DFT results

With LAK + Boltzmann transport with a constant mean free path, we obtain for pašavaite (Pb$_2$Pd$_3$Te$_2$) (at the r2SCAN equilibrium geometry, lattice constants ordered a < c < b) (remark: the same calculation in r2SCAN missed its lab check) an ordinary weak-field Hall coefficient at 295 K (negative if electron-like) (field along a) of 2.25 ×10⁻¹⁰ m³/C, an ordinary weak-field Hall coefficient at 295 K (negative if electron-like) (field along b) of -6.47 ×10⁻¹⁰ m³/C, an ordinary weak-field Hall coefficient at 295 K (negative if electron-like) (field along c) of -6.87 ×10⁻¹⁰ m³/C and an ordinary weak-field Hall coefficient at 295 K (negative if electron-like) (averaged over directions) of -3.69 ×10⁻¹⁰ m³/C.

With r2SCAN + Boltzmann transport with a constant relaxation time, we obtain for HfOsP in P-62m (r2SCAN structure) (remark: this method missed its lab check on Hall coefficients for a constant mean free path; a component's sign depends on the scattering that is assumed; so anisotropic that a polycrystal's value can lie far from the mean) an ordinary weak-field Hall coefficient at 295 K (negative if electron-like) (field along a) of -0.445 ×10⁻¹⁰ m³/C, an ordinary weak-field Hall coefficient at 295 K (negative if electron-like) (field along c) of 15.2 ×10⁻¹⁰ m³/C and an ordinary weak-field Hall coefficient at 295 K (negative if electron-like) (averaged over directions) of 4.76 ×10⁻¹⁰ m³/C.

Calculations on Ni$_3$Mg$_2$P in R$\bar{3}$m, No. 166 (r2SCAN-relaxed structure) with LAK + Boltzmann transport with a constant mean free path (remark: the same calculation in r2SCAN missed its lab check; so anisotropic that a polycrystal's value can lie far from the mean) yield an ordinary weak-field Hall coefficient at 295 K (negative if electron-like) (field along a) of -2.70 ×10⁻¹⁰ m³/C, an ordinary weak-field Hall coefficient at 295 K (negative if electron-like) (field along c) of -5.39 ×10⁻¹⁰ m³/C and an ordinary weak-field Hall coefficient at 295 K (negative if electron-like) (averaged over directions) of -3.60 ×10⁻¹⁰ m³/C.

Calculations on SnMo6Se8 in R-3 (r2SCAN structure) with r2SCAN + Boltzmann transport with a constant relaxation time (remark: this method missed its lab check on Hall coefficients for a constant mean free path; the mean Hall coefficient's sign depends on the scattering that is assumed) yield an ordinary weak-field Hall coefficient at 295 K (negative if electron-like) (field along a) of 0.725 ×10⁻¹⁰ m³/C, an ordinary weak-field Hall coefficient at 295 K (negative if electron-like) (field along c) of -13.7 ×10⁻¹⁰ m³/C and an ordinary weak-field Hall coefficient at 295 K (negative if electron-like) (averaged over directions) of -4.08 ×10⁻¹⁰ m³/C.